First-principles data

At the rVV10 level, Cu2MoBr6 (space group R-3, rhombohedral) (+2.4% biaxial strain in the (0001) plane) shows a min. optical phonon freq. at Γ (imag. as negative) of 44.52 1/cm. According to EAM (force field), TiAuAl (space group P-6m2, hexagonal) (remark: doubtful: it relaxed to a cell whose proportions differ from the given one's by over 8%) has a min. optical phonon freq. at Γ (imag. as negative) of -30.51 1/cm. At the DFT (LDA) level, β-indium monoselenide (-0.5% uniaxial strain along [11-20]) shows a min. optical phonon freq. at Γ (imag. as negative) of 15.09 1/cm. According to PET-OMat-S (machine-learned potential), Al5InAs6 (space group P-31m, trigonal) has a min. optical phonon freq. at Γ (imag. as negative) of 49.70 1/cm.